Q: What does r2SCAN give for a Ga atom (bonded to 4 O; 3.74 Å from the defect) at an O vacancy with one H 2.6 Å away (charge -1; as H on metal; the missing O was bonded to 3 Ga; the metals nearest to the vacant site are Ga at 1.4 Å, Ga at 1.6 Å, Ga at 2.2 Å, Ga at 3.4 Å and Zn at 3.4 Å) in amorphous Ga-Zn-O with Ga:Zn = 2:1 (remark: not checked against measurements; a learned potential made the glass; metals trap two of the electrons; without the cell's charged background, about 0.2 eV higher per unit of positive charge; with the core hole its sign may differ)?
A: The Ga 1s BE shift (initial state only) vs. mean Ga BE of the defect-free film is -0.43 eV and the defect-induced initial-state shift in the Ga 1s binding energy of the same atom is 0.07 eV.

Q: What does r2SCAN+rVV10//rev-vdW-DF2 give for CH₃* scission to CH₂* + H* on Si-terminated PtSi (011) (axis convention b < a < c) precovered by 15.8 Si nm⁻² (1.58 nm² of surface per periodic cell) (remark: the same calculation in rev-vdW-DF2 missed its lab check on clean surfaces' barriers; the barrier may be too high, as the path starts above the reactants' lowest state; the surface itself rearranges; the search may have missed a lower arrangement of the layer)?
A: The TS energy shift, covered minus clean surface, gas-referenced is 0.62 eV.

Q: What does LC-ωPBE-D3(BJ)/SMD//B3LYP-D4 give for the aqueous cleavage of the Ge-O bond of Ge(OH)3-OGe(OH)3 (a cluster model of GeO2) by HF (6 further explicit waters, etchant at 1 mol/L, associative path) (remark: this method missed its lab check)?
A: The free energy of the product complex with respect to the isolated reactants at 25 °C is 17.3 kJ/mol.

Q: What does r2SCAN ΔSCF on HSE06 geometries give for an Al atom (bonded to 4 O at 1.77 to 1.90 Å and 1 F at 1.96 Å; bonded to the added F; 1.8 Å into the amorphous Al2O3 from the interface at the Ga face (0001) of Al0.25Ga0.75N) at a Ga dangling bond (backed by three N) with added F (charge 0; 0.2 Å into the Al0.25Ga0.75N from the interface at the Ga face (0001) of Al0.25Ga0.75N) in a stack of Al₂O₃ on (0001)-oriented Al₀.₂₅Ga₀.₇₅N (remark: atoms' shifts narrowly missed their lab check; one small model of the interface; the glass has partly ordered; the frozen core made Al's shifts 12% off in test molecules; includes this model's interface dipole)?
A: The ΔE_B(Al 2p) with respect to the mean E_B inside the Al₀.₂₅Ga₀.₇₅N without the defect is 1.22 eV.

Q: What does LAK on r2SCAN geometries give for an O atom (bonded to 3 Ga; 2.73 Å from the defect) at an O vacancy with one H 2.1 Å away (charge -1; as H on metal; the missing O was bonded to 3 Ga; the metals nearest to the vacant site are Ga at 1.4 Å, Ga at 1.6 Å, Ga at 2.2 Å, Ga at 3.2 Å and Ga at 3.6 Å) in amorphous Ga2O3 (remark: such values missed their lab check; a learned potential made the glass; metals trap two of the electrons)?
A: The nuclear quadrupole coupling constant C_Q of ¹⁷O is 5.43 MHz.

Task: estimate the LDA result for antipolar orthorhombic (Pbca) HfO2 with Ce on 12.5% of the cation sites (clamped to the polar phase's (001) plane at -2% biaxial strain, in its own lowest orientation, one quasi-random Hf28Ce4O64 cell) (remark: not checked against measurements).
Answer: ΔE relative to the polar Pca2_1 film -37.4 meV per formula unit

Task: estimate the r2SCAN result for TiSi₂ (1 1 0) (Cmcm, No. 63) (C49 structure, axes a < c < b, 17.1 Å slab, relaxed in the 1×1 cell, cut between atomic planes 0.70 Å apart, with Ti outermost on both sides) (remark: r2SCAN probably overstates the clean faces' magnetism).
Answer: electron work function 3.38 eV
Experimentally, TiSi2 (Fddd) has a work function of 4.1 eV.

Q: What does r2SCAN+rVV10 give for the band of the antisymmetric Ru-C stretch of CH bonded to two C and Ru (4 modes per cell) at the reacting site after the step RuCp2 → C10H9Ru* + H* (RuCp2 dissociates at a C-H bond of a ring) on (2×2)-O/Ir(111), 0.25 ML in fcc hollow sites (cell covering 1.0 square nanometres) (remark: not checked against measurements; the product may have lower forms)?
A: The IR intensity per cell with the field normal to the surface is 13 km/mol.